DFT results

| Formula | Symmetry | System | Functional | Remark | Result |
|---|---|---|---|---|---|
| rhombohedral KRbSn2O3 | No. 166 | - | r2SCAN meta-GGA | - | directionally averaged hole effective mass (harmonic mean) 0.229 m₀; median of the optical transition energies 4.807 eV |
| monoclinic CoSeCl | No. 12 | - | r2SCAN+rVV10 | doubtful | directionally averaged hole effective mass (harmonic mean) 2.604 m₀ |
| monoclinic Cu2ZrS3 | No. 11 | - | r2SCAN+D3(BJ) | doubtful | directionally averaged hole effective mass (harmonic mean) 1.014 m₀ |
| orthorhombic Cs3AuGe4 | No. 59 | (001) in-plane biaxial strain of +2.4%, no out-of-plane cell relaxation | r2SCAN meta-GGA | doubtful | directionally averaged hole effective mass (harmonic mean) 0.467 m₀ |
| C3H8ClNO4 | P21/c | at 1 GPa | r2SCAN+D3(BJ) | doubtful | directionally averaged hole effective mass (harmonic mean) 4.500 m₀ |
| orthorhombic ordered In0.5Al0.5P0.5Sb0.5 | No. 17 | - | r2SCAN meta-GGA | - | directionally averaged hole effective mass (harmonic mean) 0.177 m₀; isotropic shear modulus μ (Hill approximation) 32.89 GPa; Hill-averaged Young's modulus 83.79 GPa; Poisson's ratio (Hill) 0.274; HV (empirical estimate) 4.967 GPa |
| hexagonal K2ScInO4 | No. 187 | - | DFT (PBEsol) | - | directionally averaged hole effective mass (harmonic mean) 1.238 m₀ |
| Rb2Na3Br5 | C2/m | - | DFT (PBEsol) | - | directionally averaged hole effective mass (harmonic mean) 1.240 m₀ |